Simulation summary

crystal & space group & case & method & remark & result \\
\hline
Li2BiNbO6 & R-3 & - & PBE & - & reciprocal of the direction-averaged inverse hole effective mass 2.231 m₀; VRH shear modulus G 74.63 GPa; Hill-averaged Young's modulus 185.1 GPa; C11 218.0 GPa; C12 53.33 GPa \\
CdZnNb2S7 & C2 & -1.5% biaxial strain in the (001) plane & PBEsol & - & reciprocal of the direction-averaged inverse hole effective mass 0.468 m₀; energy relative to the unstrained structure 1.837 meV per atom; avg. in-plane stress (+ = tension) -0.688 GPa \\
barium titanate (BaTiO$_3$) & I4/m, #87 & - & LDA+U & - & reciprocal of the direction-averaged inverse hole effective mass 2.130 m₀ \\
Cs2NaAlCl6 & Fm-3m & - & optB88-vdW & doubtful & reciprocal of the direction-averaged inverse hole effective mass 1.644 m₀ \\
CdZnSSe & P3m1 & - & PBE+D3(BJ) & - & reciprocal of the direction-averaged inverse hole effective mass 0.321 m₀ \\
Ga5AlP3As3 & Pmm2 & +2% uniaxial strain along [001] & PBEsol & - & reciprocal of the direction-averaged inverse hole effective mass 0.164 m₀; energy relative to the unstrained structure 2.242 meV per atom; σ (uniaxial, tension positive) 1.780 GPa \\
silica (SiO$_2$) & P1, #1 & +0.5% (001) biaxial strain & PBEsol & doubtful & reciprocal of the direction-averaged inverse hole effective mass 4.692 m₀ \\
ordered Mg$_{0.5}$Cd$_{0.5}$S$_{0.5}$Se$_{0.5}$ & P3m1, #156 & +3.6% [11$\bar{2}$0] uniaxial strain & PBEsol & - & reciprocal of the direction-averaged inverse hole effective mass 0.464 m₀; energy relative to the unstrained structure 4.249 meV per atom; σ (uniaxial, tension positive) 1.520 GPa \\
ordered ZnS$_{0.4}$Se$_{0.4}$Te$_{0.2}$ & I$\bar{4}$m2, #119 & - & PBEsol & doubtful & reciprocal of the direction-averaged inverse hole effective mass 0.275 m₀ \\
ordered Mo$_{0.5}$W$_{0.5}$Te$_2$ & C2/m, #12 & under uniaxial strain of +3.6% in the [010] direction, other dimensions fixed & rev-vdW-DF2 & doubtful & reciprocal of the direction-averaged inverse hole effective mass 1.325 m₀; energy relative to the unstrained structure 11.76 meV per atom \\
PbCdSe$_2$ & R$\bar{3}$m, #166 & +3% (0001) biaxial strain & r2SCAN & - & reciprocal of the direction-averaged inverse hole effective mass 0.349 m₀; energy relative to the unstrained structure 12.48 meV per atom; avg. in-plane stress (+ = tension) 2.489 GPa \\
anti-CdCl2-type Cs2O & R-3m & - & PBEsol & - & reciprocal of the direction-averaged inverse hole effective mass 2.314 m₀ \\
InBAsP & Pmn2$_1$, #31 & - & r²SCAN+D3(BJ) & - & reciprocal of the direction-averaged inverse hole effective mass 0.217 m₀ \\
In$_2$Al$_5$BN$_8$ & P3m1, #156 & - & PBE & - & reciprocal of the direction-averaged inverse hole effective mass 0.745 m₀ \\
LaYLuScO6 & R3 & - & PW91 & - & reciprocal of the direction-averaged inverse hole effective mass 1.358 m₀ \\
ordered InTe$_{0.5}$Se$_{0.25}$S$_{0.25}$ & P3m1, #156 & - & r²SCAN+D3(BJ) & doubtful: the gap is so narrow that the bands may be inverted & reciprocal of the direction-averaged inverse hole effective mass 0.111 m₀ \\